Calculated properties

DFT (PBEsol) predicts that LaScTe (P4/nmm) (remark: doubtful: the average over energy may be far from the value at the Fermi level itself, and can even change the other way) has an average DOS within approximately ±0.2 eV of the Fermi level of 0.872 states/eV per atom.

r2SCAN meta-GGA gives Cr3Si-type Ti3Pt (-2% biaxial strain parallel to (111)) an average DOS within approximately ±0.2 eV of the Fermi level of 1.122 states/eV per atom, an E(ε) − E(0) of 9.444 meV per atom and a mean in-plane normal stress in the tension-positive convention of -5.184 GPa.

SCAN+rVV10 predicts that orthorhombic Mn4GaAl (Cmmm, orthorhombic) (-1.2% biaxial strain parallel to (001)) has an average DOS within approximately ±0.2 eV of the Fermi level of 0.995 states/eV per atom.

r2SCAN+rVV10 gives TaTiGe (I4/mmm) an average DOS within approximately ±0.2 eV of the Fermi level of 0.529 states/eV per atom.

DFT (PBEsol) gives tetragonal IrPtNi2Si2 (P4mm, tetragonal) an average DOS within approximately ±0.2 eV of the Fermi level of 0.406 states/eV per atom, an isotropic shear modulus μ (Hill approximation) of 78.86 GPa, an aggregate Young's modulus Y (VRH) of 214.1 GPa, an elastic stiffness constant C11 of 309.8 GPa, an elastic stiffness constant C12 of 223.1 GPa and an elastic stiffness constant C13 of 196.6 GPa.

HSE06 hybrid DFT gives Pd3Al (Pm-3m) (on the lattice of Pd3In) an average DOS within approximately ±0.2 eV of the Fermi level of 0.575 states/eV per atom and a mean carrier speed at the Fermi energy of 4.413 10⁵ m/s.

mBEEF gives rhombohedral InGa2Zn (R-3m, rhombohedral) (remark: doubtful: the cell isn't fully relaxed) an average DOS within approximately ±0.2 eV of the Fermi level of 0.347 states/eV per atom and a mean carrier speed at the Fermi energy of 13.81 10⁵ m/s.

r2SCAN meta-GGA gives trigonal TiZrTaSe6 (P3m1, trigonal) an average DOS within approximately ±0.2 eV of the Fermi level of 0.364 states/eV per atom.

HSE06 hybrid DFT predicts that rhombohedral CaPd2Sn (R-3m, rhombohedral) (uniaxial strain ∥ [1-100]: +3%) has an average DOS within approximately ±0.2 eV of the Fermi level of 0.425 states/eV per atom, a mean carrier speed at the Fermi energy of 8.187 10⁵ m/s, an E(ε) − E(0) of 5.934 meV per atom and a σ (uniaxial, tension positive) of 3.025 GPa.

r2SCAN+SOC predicts that tetragonal LaPdSiN (P4/nmm, tetragonal) has an average DOS within approximately ±0.2 eV of the Fermi level of 0.389 states/eV per atom.

r2SCAN+D3(BJ) gives orthorhombic ScSi2 (scandium disilicide) (Cmcm, orthorhombic) an average DOS within approximately ±0.2 eV of the Fermi level of 0.337 states/eV per atom.

HSEsol gives tetragonal VWRh6 (P4/mmm, tetragonal) an average DOS within approximately ±0.2 eV of the Fermi level of 0.454 states/eV per atom.

BEEF-vdW predicts that monoclinic Ag2Al (Cm, monoclinic) has an average DOS within approximately ±0.2 eV of the Fermi level of 0.305 states/eV per atom.

DFT-LDA gives orthorhombic Ca2CuNiIn4 (Amm2, orthorhombic) an average DOS within approximately ±0.2 eV of the Fermi level of 0.410 states/eV per atom.

DFT (PBEsol) predicts that SrCaCu2Ga2 (P-3m1) has an average DOS within approximately ±0.2 eV of the Fermi level of 0.718 states/eV per atom.

AM05+SOC predicts that cubic WMnMoAl (F-43m, cubic) has an average DOS within approximately ±0.2 eV of the Fermi level of 0.821 states/eV per atom, a maximum site-projected spin moment of 1.785 μ_B and a maximum absolute site-resolved orbital moment m_orb of 0.061 μ_B.